[HISS] inverse Heusler Fe2CoSi (remark: doubtful): V/N = 11.7 Å³ per atom
[HSE06 hybrid DFT] RbCuTe (space group P63/mmc), at the lattice parameters of KCuTe: calculated band gap = 1.87 eV